DFT results

ZnSnBi2(110) surface (I-42d) (6.9 Å film) was studied in GGA-PBEsol, where its E_surf equals 0.40 J/m².
Within r²SCAN, MnFe2Ni3(100) surface (P4/nmm) (5.2 Å film) is found to have an E_surf of 2.25 J/m².
Within HISS, Al3PAs2(100) surface (C2) (5.9 Å film) (remark: doubtful: it includes the strain energy of another functional's geometry) is found to have an E_surf of 1.03 J/m².
Within GGA-PBEsol, RhCu4Zn5(101) surface (P4/mmm) (5.8 Å film) is found to have an E_surf of 1.76 J/m².
Within DFT-LDA, the (100) surface of Mg3Ge2 (P43212) (8.0 Å film) (remark: doubtful: it includes the strain energy of another functional's geometry) is found to have an E_surf of 0.74 J/m².
Within r2SCAN+SOC, SnGe3(11-20) surface (R-3) (5.2 Å film) (remark: doubtful: it includes the strain energy of another functional's geometry) is found to have an E_surf of 0.63 J/m².
Within r2SCAN+SOC, the (110) surface of ScAgZn2 (F-43m) (6.8 Å film) (remark: doubtful: it includes the strain energy of another functional's geometry) is found to have an E_surf of 1.23 J/m².
Within r²SCAN, Y6Rh5Pd(010) surface (Cmmm) (14.4 Å film) is found to have an E_surf of 1.34 J/m².
Pd5AuIn6(001) surface (P2/m) (7.0 Å film) was studied in HSE (remark: doubtful: it includes the strain energy of another functional's geometry), where its E_surf equals 0.82 J/m².
Within GGA-PBEsol, SrPdMnGe2(100) surface (I-4m2) (4.3 Å film) is found to have an E_surf of 1.19 J/m².
Within r²SCAN, the (110) surface of BaPdP (I41md) (12.4 Å film) is found to have an E_surf of 0.67 J/m².
Mn4GaAl5(100) surface (C2/m) (11.8 Å film) was studied in BLYP (remark: doubtful: it includes the strain energy of another functional's geometry), where its E_surf equals 1.40 J/m².